We ran r²SCAN on Sr₄Al₂O₆(O₂) (P2₁/c) and found that its density is 4.29 g/cm^3, its energy relative to competing phases is 106 meV per atom and its cohesive energy Ec is 5.52 eV/atom.

When CaTi₂N₃ (P3̄m1) is calculated with the RPA on formation and cohesion (on r2SCAN's orbitals) (remark: from hcp Ti), the ACFDT-RPA formation energy is -1.54 eV/atom.